We ran HSE06-D3(BJ)//r2SCAN+rVV10 on the reaction [C6H6N]* + HfCp2Me2 → Me* + [C6H6N]Hf(C5H5)2Me (HfCp2Me2 = bis(cyclopentadienyl)dimethylhafnium) at a full inhibitor layer of aniline (bound by aniline + OH* → C6H6N* + H2O; 4.2 per nm²) on amorphous HfO2 with 6.7 OH/nm² (1.19 nm² periodic slab model) (remark: not checked against measurements; one patch of a glass that a learned potential made) and found that its transition-state energy relative to the separated reactants is 1.73 eV, its E_a from the adsorbed state is 2.45 eV, its reaction energy to the adsorbed products, relative to the separated reactants is -0.60 eV and its overall energy change of reaction from isolated reactants to isolated products is 0.47 eV. We ran HSE06-D3(BJ)//r2SCAN+rVV10 on the reaction O-H* + Ru(EtCp)(dmpd) → O-Ru(EtCp)* + Hdmpd (Ru(EtCp)(dmpd) = (2,4-dimethylpentadienyl)(ethylcyclopentadienyl)ruthenium) at a full inhibitor layer of bis(dimethylamino)dimethylsilane (bound by SiMe2(NMe2)2 + H* → SiC4H12N* + C2H7N; 2.1 per nm²), less one molecule per cell, on amorphous SiO2 with 4.1 OH per nm² (1.45 nm² cell) (remark: not checked against measurements; from a constrained structure, not a true saddle; one patch of a glass that a learned potential made; the reference layer relaxed to a lower form; the slab has a lower form) and found that its transition-state energy relative to the separated reactants is 0.33 eV, its E_a from the adsorbed state is 1.29 eV and its change in transition-state energy due to the inhibitor (inhibited − uninhibited, most favorable site on each) is 0.89 eV. When the reaction Ru(tmm)(CO)3 → Ru(tmm)(CO)2* + CO* (Ru(tmm)(CO)3 = tricarbonyl(trimethylenemethane)ruthenium) at a full inhibitor layer of acetylacetone (enol) (bound by Hacac → C5H7O2* + ½ H2; 3.3 per nm²) on pristine Mo(110) (1.54 nm² periodic slab model) is calculated with optB88-vdW//r2SCAN+rVV10 (remark: not checked against measurements; a higher saddle may lie on the way; an unconfirmed saddle), the transition-state energy relative to the separated reactants is 2.37 eV, the E_a from the adsorbed state is 3.02 eV and the change in transition-state energy due to the inhibitor (inhibited − uninhibited, most favorable site on each) is 6.86 eV. When the reaction [C2H3O2]* + Hf(NEtMe)4 → NEtMe* + [C2H3O2]Hf(NEtMe)3 (Hf(NEtMe)4 = tetrakis(ethylmethylamido)hafnium) at a full inhibitor layer of acetic acid (bound by AcOH + NH2* → C2H3O2* + NH3; 4.3 per nm²) on NH2/NH-terminated amorphous Si3N4 (4.3 NH2/nm², 4.3 NH/nm²) (1.16 nm² periodic slab model) is calculated with HSE06-D3(BJ)//r2SCAN+rVV10 (remark: not checked against measurements; from a constrained structure, not a true saddle; its edge-sharing tetrahedra may be unusually reactive; one patch of a glass that a learned potential made; the slab has a lower form), the transition-state energy relative to the separated reactants is 1.89 eV. When the reaction O-H* + Hf(NMe2)4 → O-Hf(NMe2)3* + HNMe2 (Hf(NMe2)4 = tetrakis(dimethylamido)hafnium) at a full inhibitor layer of acetic acid (bound by AcOH + OH* → C2H3O2* + H2O; 5.4 per nm²), less one molecule per cell, on amorphous Al2O3 with 7.2 OH/nm² (1.11 nm² periodic slab model) is calculated with optB88-vdW//r2SCAN+rVV10 (remark: not checked against measurements; from a constrained structure, not a true saddle; one patch of a glass that a learned potential made; the reference layer relaxed to a lower form; the slab has a lower form), the transition-state energy relative to the separated reactants is 1.04 eV and the E_a from the adsorbed state is 2.25 eV. When the reaction RuO4 → RuO3* + O* at a full inhibitor layer of trichloro(propyl)silane (bound by Si(nPr)Cl3 → SiC3H7Cl2* + Cl*; 2.0 per nm²) on bare Cu(111) (1.48 nm² cell) is calculated with r2SCAN+rVV10 (remark: not checked against measurements; from a constrained structure, not a true saddle; the inhibitors move aside, over an unknown barrier; the top may be a constrained point on the way into the layer), the transition-state energy relative to the separated reactants is -0.43 eV and the change in transition-state energy due to the inhibitor (inhibited − uninhibited, most favorable site on each) is 2.37 eV. We ran r2SCAN+rVV10 on the reaction [C2H3O2]* + Mo(CO)6 → [C2H3O2]Mo(CO)5* + CO at a full inhibitor layer of acetic acid (bound by AcOH → C2H3O2* + ½ H2; 7.4 per nm²) on bare W(110) (1.48 nm² cell) (remark: not checked against measurements) and found that its transition-state energy relative to the separated reactants is 0.96 eV, its E_a from the adsorbed state is 1.35 eV, its reaction energy to the adsorbed products, relative to the separated reactants is 0.18 eV and its overall energy change of reaction from isolated reactants to isolated products is 0.32 eV. We ran r2SCAN+rVV10 on the reaction Ru(chd)(CO)3 → C9H7O3Ru* + H* (by C-H scission; Ru(chd)(CO)3 = tricarbonyl(1,3-cyclohexadiene)ruthenium) at a full inhibitor layer of 3-hexyne (bound by hexyne → C6H9* + ½ H2; 3.2 per nm²), less one molecule per cell, on bare Ru(0001) (1.57 nm² cell) (remark: not checked against measurements) and found that its transition-state energy relative to the separated reactants is 0.68 eV, its E_a from the adsorbed state is 1.28 eV and its change in transition-state energy due to the inhibitor (inhibited − uninhibited, most favorable site on each) is 3.67 eV. When the reaction [C4H9S]* + Ru(tmm)(CO)3 → [C4H9S]Ru(tmm)(CO)2* + CO (Ru(tmm)(CO)3 = tricarbonyl(trimethylenemethane)ruthenium) at a full inhibitor layer of butanethiol (bound by BuSH + OH* → C4H9S* + H2O; 3.0 per nm²), less one molecule per cell, on hydroxylated monoclinic ZrO2(-111), with 4.5 bridging OH per nm² (1.33 nm² cell) is calculated with optB88-vdW//r2SCAN+rVV10 (remark: not checked against measurements; an unconfirmed saddle), the transition-state energy relative to the separated reactants is 0.41 eV and the E_a from the adsorbed state is 1.55 eV. When the reaction WF6 → WF5* + F* at a full inhibitor layer of butanethiol (bound by BuSH → C4H9S* + ½ H2; 5.6 per nm²) on bare TiN(100) (1.78 nm² cell) is calculated with optB88-vdW//r2SCAN+rVV10 (remark: not checked against measurements; an unconfirmed saddle; other bonds change too; the inhibitors move aside, over an unknown barrier; the reference layer relaxed to a lower form), the transition-state energy relative to the separated reactants is 1.41 eV and the change in transition-state energy due to the inhibitor (inhibited − uninhibited, most favorable site on each) is 4.06 eV.